We ran DFT (PBEsol) on Hg substituting for Ga in orthorhombic LaGaO3 (space group Pnma) (1 in 8) and found that its net spin magnetisation per cell is 1 μ_B and its maximum spin magnetic moment on a single atom is 0.222 μ_B.

We ran RS-DDH on Ir replacing Te in α-tellurium(IV) oxide (space group P4_12_12) (1 in every 8 substituted) and found that its net spin magnetisation per cell is 1 μ_B and its maximum spin magnetic moment on a single atom is 0.582 μ_B.

We ran r2SCAN meta-GGA on Mn substituting for Cd (site 1 of 2) in MgCd3Te4 (space group Pmm2) (1 in 12) and found that its net spin magnetisation per cell is 5 μ_B and its maximum spin magnetic moment on a single atom is 4.526 μ_B.

We ran vdW-DF-cx on Cd replacing Fe in monoclinic Rb3FeO3 (space group C2/m) (1 in every 4 substituted) and found that its net spin magnetisation per cell is 4 μ_B and its maximum spin magnetic moment on a single atom is 3.623 μ_B.

When Ba replacing La (7-fold site) in orthorhombic La3BiO7 (space group Cmcm) (1 in every 12 substituted) is calculated with DFT (PBEsol) (remark: doubtful), the net spin magnetisation per cell is 0.488 μ_B and the maximum spin magnetic moment on a single atom is 0.282 μ_B.

When Si replacing N in rhombohedral cuprous nitrate (space group R-3c) (1 in every 8 substituted) is calculated with r2SCAN meta-GGA, the net spin magnetisation per cell is 1 μ_B and the maximum spin magnetic moment on a single atom is 0.178 μ_B.

When Au replacing Si in β-NaFeO2-type magnesium silicon nitride (doped with 25% gold) is calculated with r²SCAN+D3(BJ) (remark: doubtful: the moment doesn't fit the electron count, so bands are partly filled on this k-mesh), the net spin magnetisation per cell is 0.504 μ_B and the maximum spin magnetic moment on a single atom is 0.116 μ_B.

We ran DD-r²SCANH on a neutral Na monovacancy (site 3 of 4) in monoclinic Na5InS4 (space group P2_1/m) (cell size N_atoms = 40) (remark: doubtful) and found that its net spin magnetisation per cell is 1 μ_B.

When W replacing Am in hexagonal RbAmCO5 (space group P6_3/mmc) (1 in every 6 substituted) is calculated with DFT (PBEsol), the net spin magnetisation per cell is 21 μ_B and the maximum spin magnetic moment on a single atom is 3.577 μ_B.

When Ca replacing La (8-fold site) in monoclinic lanthanum monosilicate (space group P2_1/c) (1 in every 8 substituted) is calculated with DFT (PBEsol) (remark: doubtful: the moment doesn't fit the electron count, so bands are partly filled on this k-mesh), the net spin magnetisation per cell is 0.895 μ_B and the maximum spin magnetic moment on a single atom is 0.164 μ_B.

When Mn replacing Al in monoclinic aluminum orthoniobate (space group C2/m) (1 in every 6 substituted) is calculated with DFT (PBEsol), the net spin magnetisation per cell is 4 μ_B and the maximum spin magnetic moment on a single atom is 3.221 μ_B.

When a neutral Ni monovacancy in monoclinic Ac2MnNiO6 (space group C2/m) (cell size N_atoms = 40) is calculated with DFT (PBEsol), the net spin magnetisation per cell is 16 μ_B and the maximum spin magnetic moment on a single atom is 2.546 μ_B.